First-principles data

When Zn<sub>7</sub>S<sub>4</sub>Se<sub>3</sub> (No. 160) (under biaxial strain of +0.75% in the (0001) plane) is calculated with DFT-PBEsol, the lattice constant a is 3.899 angstrom, the c-axis lattice parameter is 66.30 angstrom, the mass density is 4.696 g/cm³, the mean nearest-neighbour (NN) spacing is 2.356 angstrom, the minimum distance from Se to its nearest neighbors is 2.413 angstrom and the longest Se–neighbour distance in the first coordination sphere is 2.448 angstrom. We ran DFT-PBEsol on Pb2ZrTiO6 (Pmm2) (-1.6% biaxial strain in the (001) plane) and found that its lattice constant a is 3.948 angstrom, its cell length b is 7.814 angstrom, its c-axis lattice parameter is 4.395 angstrom, its mass density is 7.956 g/cm³, its mean nearest-neighbour (NN) spacing is 2.027 angstrom and its minimum distance from Pb to its nearest neighbors is 2.474 angstrom.